Calculated properties

Crystal  Theory  Remark  Result
R-3m Ge4As2Te7(0001) on R-3c AlF3(01-12)  r2SCAN+rVV10 with HSE06 band edges  -  Ev(Ge₄As₂Te₇) - Ev(AlF₃) 8.90 eV
Ni₂Si(001) [Pnma]/ScAlN₂(100) [Pmc2₁] [wurtzite (11-20)] Schottky contact  r2SCAN+rVV10 with HSE06 band edges  this method failed a lab check: a barrier's change between two metals on one substrate  n-SBH 2.51 eV; p-SBH 1.70 eV
FeB(110) [Pnma]/Sr₃As₄(110) [Fdd2] Schottky contact  r2SCAN+rVV10 with HSE06 band edges  this method failed a lab check: a barrier's change between two metals on one substrate  n-SBH 0.42 eV; p-SBH 0.71 eV
YZn3 on O-terminated diamond(001)  r²SCAN  -  interfacial energy -3.09 J m-2
PtSb on N-terminated diamond(110)  r2SCAN with HSE06 band edges  this method failed its lab check  n-SBH 1.80 eV; p-SBH 3.50 eV
CaAg(001) [Cmcm]/KZnF₃(110) [Pm3̄m] Schottky contact  r2SCAN+rVV10 with HSE06 band edges  this method failed a lab check: a barrier's change between two metals on one substrate  n-SBH 1.40 eV; p-SBH 4.98 eV
Ag(001) on Sn-ended CaSnO3(010) (orthorhombic perovskite structure)  r2SCAN+rVV10  this method failed a lab check: a work of adhesion's change between two substrates  work of separation W_sep 1.22 J m-2; work of adhesion (capped at twice the metal surface energy) 1.22 J m-2; contact angle (CA) 93 deg
ZnSnSb₂(110) [I4̄2d]/InSb(110) [F4̄3m] junction  r2SCAN+rVV10 with dielectric-dependent hybrid r2SCAN band edges  not checked against measurements  Ev(ZnSnSb₂) - Ev(InSb) 0.06 eV; Ec(ZnSnSb₂) - Ec(InSb) 0.31 eV